Formula; Space group; System; Functional; Formation energy [eV]
GeSi4C5; C2; neutral interstitial lithium, 40-atom cell, chemical potentials of the pure elements; PET-OMAD-S (machine-learned potential); 1.61